Calculated properties

Compound	System	Method	Computed band gap [eV]
tetragonal SiS2	+1.6% (001) biaxial strain, out-of-plane dimension fixed	GW (G₀W₀@r²SCAN)	4.89